First-principles data

compound  case  theory  remark  ferroelectric switching barrier [meV per formula unit]  relative energy of the reversed state (initial state = 0, dopants not redistributed) [meV per formula unit]  spontaneous polarisation along c, taken as half the switched charge [μC cm⁻²]
Pca2₁ HfO2 with 6.25% Sc on cation sites, compensated by vacancies on 1.56% of O sites  (111) film at -2% biaxial strain, one quasi-random Hf30Sc2O63 cell, uniform polarization reversal through the tetragonal structure  DFT (r2SCAN)  not checked against measurements; the tetragonal structure is no minimum here, so the path may pass by others  54.4  2.9  51.9